Calculated properties

crystal & case & theory & remark & ε(+1/0) − E$_{v}$ [eV] & shift per unit pressure of the (+1/0) defect level measured from the valence band edge, E$_{T}$ − E$_{V}$ [meV/GPa] & linear pressure coefficient of E$_{CBM}$ − ε(+1/0) [meV/GPa] \\
\hline
fluorite CaF$_{2}$ & fluorine vacancy, global-minimum configuration found for each charge state & HSE06 hybrid DFT & not checked against measurements & 7.64 & 4 & 72 \\